First-principles data

With Boltzmann equation in the hybrid HSE06, with As's mass set to 121.8, we obtain for Mg$_2$InAsN$_4$ in Pmn2$_1$ (temperature: 300, grain: 20, mass of: As, mass: 121.8) a direction-averaged κ$_L$ (20 nm grains, 300 K, HSE06 phonon BTE, one element's mass modified) of 5.80 W/m·K. With r2SCAN+U, with PBEsol+U's ε∞, we obtain for Ca$_2$FeAlPO$_3$ in P4/nmm a total (electronic + ionic) dielectric constant of 22.2. Calculations on the (110) surface of BaBS3 in P1 with r²SCAN yield a surface energy of 0.32 J/m2. Calculations on Ag2PbO2 in C2/c with r²SCAN yield a r2SCAN phonon thermal conductivity in the a direction at 300 K from Boltzmann transport theory of 2.95 W/m·K, a r2SCAN lattice thermal conductivity κ$_L$ in the b direction at 300 K from the phonon Boltzmann equation of 1.75 W/m·K, a c-axis lattice thermal conductivity at 300 K from the Boltzmann transport equation with r2SCAN of 3.11 W/m·K, a Λ$_{50}$ at 300 K (phonon BTE, r2SCAN) of 13.4 nm, a κ$_L$ (avg., isotopically pure, 300 K, r2SCAN-BTE) of 2.43 W/m·K and a Γ$_{4ph}$/Γ$_{total}$ of heat-carrying phonons at 300 K (r2SCAN, BTE) of 18.5 %. Calculations on Mn4N3 in I4/mmm with r²SCAN yield a shear modulus of elasticity of 101 GPa and a tensile modulus of 245 GPa. With HSEsol, we obtain for magnesium cadmium telluride (MgCdTe$_2$) in P$\bar{4}$m2 a calculated minimum direct band gap of 2.29 eV, a calculated band gap with SOC of 1.99 eV, a crystal density of 4.84 g/cm^3 and an energy relative to the most stable decomposition products of 3 meV/atom. Calculations on chalcopyrite magnesium silicon phosphide with HSEsol yield a calculated band-gap energy of 1.85 eV. As measured, it has a band gap of 2.03 eV (chalcopyrite, 298 K, pseudodirect, E perpendicular to c, photoconductivity). With r²SCAN, we obtain for strontium tin oxide (Sr$_6$SnO$_8$) in Fm$\bar{3}$m an atomic volume of 17.4 Å^3/atom.